TeSeO4 (space group Ima2), (110) surface; r2SCAN; ionization energy: 7.25 eV
ZrCu$_2$Te$_3$(20$\bar{1}$) surface (space group C2/m); r2SCAN+rVV10; ionization energy: 4.72 eV
SnInTe(0001) surface (space group R$\bar{3}$m); r2SCAN; ionization energy: 4.95 eV
MgZrO3 (space group R-3), (0001) surface; r2SCAN; ionization energy: 6.14 eV